compound  space group  case  theory  remark  result
CoSi2  Fm-3m  Zn on Si's site  DFT (PBEsol)  not checked against measurements  formation energy relative to that of Zn's most stable site (extreme Co-rich limit, where a native defect costs no energy) 0.00 eV; formation energy relative to that of Zn's most stable site (extreme Si-rich limit, where a native defect costs no energy) 1.02 eV; formation energy relative to that of Zn's most stable site (chemical potentials midway between their two extremes) 0.38 eV
cubic CoSi  #198  zinc-for-silicon substitution (ZnSi)  DFT (PBEsol)  not checked against measurements  formation energy relative to that of Zn's most stable site (extreme Co-rich limit, where a native defect costs no energy) 0.00 eV; formation energy relative to that of Zn's most stable site (extreme Si-rich limit, where a native defect costs no energy) 0.88 eV; formation energy relative to that of Zn's most stable site (chemical potentials midway between their two extremes) 0.00 eV
tetragonal MoSi2  #139  zinc-for-silicon substitution (ZnSi)  RPBE  not checked against measurements  formation energy relative to that of Zn's most stable site (extreme Mo-rich limit, where a native defect costs no energy) 0.00 eV; formation energy relative to that of Zn's most stable site (extreme Si-rich limit, where a native defect costs no energy) 1.82 eV; formation energy relative to that of Zn's most stable site (chemical potentials midway between their two extremes) 0.00 eV